Calculated properties

According to DD-PBE0 on HSE06 geometries, a boron dopant on a carbon site complexed with a nitrogen dopant on a carbon site in 4H-carborundum (4H polytype, charge +1, spin 1/2, on the hexagonal site of C and the quasi-cubic site of C, about C1 symmetry, nucleus: C with 4 Si at 1.89 to 1.91 Å, 3.07 Å from the atom with the most spin) has a ¹³C Fermi contact term a of 13.4 MHz, an axial component b of the carbon-13 hyperfine tensor (A∥ = a + 2b) of 10.8 MHz and an integrated spin magnetization in the atom's Voronoi volume of 0.099 electrons. According to r²SCAN on HSE06 geometries, N on C's site next to a vacancy of C in C (Fd-3m) (charge -2, spin 1/2, about Cs symmetry, nucleus: C with 4 C at 1.49 to 1.55 Å, 1.49 Å from the atom with the most spin, mean of 2 alike) (remark: in a test radical the isotropic part was over 25% off the all-electron value) has a ¹³C Fermi contact term a of -16.3 MHz and an axial component b of the carbon-13 hyperfine tensor (A∥ = a + 2b) of 0.85 MHz.